At the HSE06 (relaxed in HSE06) level, interstitial O2 in amorphous In-Zn-O (In:Zn = 1:2) (Fermi level at the bottom of the conduction band, with O2 gas as the reference state) (remark: a learned potential made the glass; not checked against measurements, and a related check on crystals missed; without dispersion) shows a s.d. of the q = 0 defect formation energy (DFE) among sites next to voids of 0.50 eV. At the HSE06 level, interstitial N2 in amorphous Ga-Zn-O (Ga:Zn = 1:2) (Fermi level at the bottom of the conduction band, with N2 gas as the reference state) (remark: a learned potential made the glass; not checked against measurements; without dispersion) shows a s.d. of the q = 0 defect formation energy (DFE) among sites next to voids of 0.29 eV.